Calculated properties

Al2GaFe3 in P4/mmm, (001) biaxial strain, ε = -2.4% by DFT-PBEsol -> lowest Γ-point phonon frequency excluding acoustic modes (imaginary reported as negative) 161.4 cm-1
ZnO by DFT (LDA) -> lowest Γ-point phonon frequency excluding acoustic modes (imaginary reported as negative) 88.64 cm-1
YPdCu4 in R3m by DFT (r2SCAN) -> lowest Γ-point phonon frequency excluding acoustic modes (imaginary reported as negative) 89.93 cm-1
Ti2PdIn in P4/mmm by DFT-PBEsol -> lowest Γ-point phonon frequency excluding acoustic modes (imaginary reported as negative) 88.02 cm-1